Formula & Symmetry & System & experiment & Functional & Remark & Result \\
\hline
GeSe2 & I-42d & substitutional bismuth impurity at the selenium site, 1 in 32 & - & LDA & doubtful: it includes the strain energy of another functional's geometry & ΔE_sub 1.18 eV \\
In3Ga9Al12Ge2As22 & Cm & far pair & - & GGA-PBEsol & doubtful: the reference from which the result counts may be unsound & energy change ΔE on forming the pair from isolated defects -0.530 eV \\
MgZnO2 & Pmma & (100) surface, 19.1 Å film & - & vdW-DF2 & doubtful: it includes the strain energy of another functional's geometry & surface formation energy 0.64 J m⁻² \\
alpha-PbO2-type GeO2 & Pbcn & - & GeO2 (quartz form, P3121): formation enthalpy = -1.8658 eV/atom (298 K) & SCAN & doubtful: it includes the strain energy of another functional's geometry & formation energy per atom -1.82 eV atom⁻¹ \\